| crystal | space group | case | lab value | theory | remark | result |
|---|---|---|---|---|---|---|
| YMnAu4 | - | (110) film, about 8 Å thick | - | PBEsol+DMFT | - | largest lasting moment of a d shell in the paramagnet 3.941 μB; largest instantaneous moment of a d shell 4.020 μB |
| Zr4InSiC2 | P-6m2 | - | - | OFR2 | - | calculated band gap 0.00 eV |
| VCl2I | Amm2 | neutral I interstitial, 32-atom cell, from the pure elements | - | r2SCAN+D3(BJ) | - | formation energy 1.45 eV |
| Pb6Se5Te | Pmmm | neutral vacant lead site (Va_Pb) (site 4 of 4), 24-atom cell, from the pure elements | - | DFT (LDA) | doubtful: it includes the strain energy of another functional's geometry | formation energy 2.66 eV |
| Y5IrZn4 | P4/mmm | neutral iridium on the zinc site (Ir_Zn) (14-fold site), 40-atom cell | - | vdW-DF2 | - | density of states within about 0.4 eV of the Fermi level 0.744 states/eV per atom |
| Ca3NiAl3Si2(10-10) slab | P-62m | 5.9 Å film | - | HISS | - | density of states within about 0.2 eV of the Fermi level 0.691 states/eV per atom |
| Hf3Zr3Ir4Cu2 | C2/m | - | - | DFT-PBEsol | doubtful: it relaxed to a cell whose proportions differ from the given one's by over 8% | calculated band gap 0.00 eV |
| MgPb2SSe2 | Imm2 | - | - | PET-MAD-S 1.6 (machine-learned potential) | - | formation energy -0.92 eV per atom |
| LaNiSi2 | - | film, in (11-20) orientation,, about 8 Å thick (on the ordered crystal's own axes), with Y for the outermost La | - | DFT-r2SCAN | - | density of states within about 0.2 eV of the Fermi level 0.406 states/eV per atom |
| Ta5W | Cmmm | (010) surface, 13.9 Å film | - | r2SCAN+SOC | - | calculated band gap 0.00 eV |
| Ga7As2Sb5 | Cm | substitutional germanium on the antimony site (Ge_Sb) (site 5 of 5), 1 in 15 | - | DFT-r2SCAN | - | substitution energy 0.60 eV |
| Hf2NiZnN(100) slab | P4/nmm | 6.8 Å film | - | r2SCAN+SOC | - | calculated band gap 0.00 eV |
| Sc2NO | R-3m | neutral vacant scandium site (Va_Sc), 28-atom cell | - | DFT-HSE06 | - | density of states within about 0.4 eV of the Fermi level 0.191 states/eV per atom |
| Y3Ge2(100) slab | P4/mbm | 3.8 Å film | - | r2SCAN+D3(BJ) | - | surface energy 1.60 J/m² |
| Li2Nb2Se3S(11-20) slab | P3m1 | 3.4 Å film | - | DFT-r2SCAN | - | mean distance to the nearest neighbour 2.494 Å; distance between the film's outermost nuclei 2.372 Å; shortest distance between two atoms 2.408 Å |
| L10 MnNi | P4/mmm | - | MnNi (L1_0, P4/mmm): band gap = 0 eV (a metal, no gap) | PBEsol+DMFT | - | calculated band gap 0.00 eV |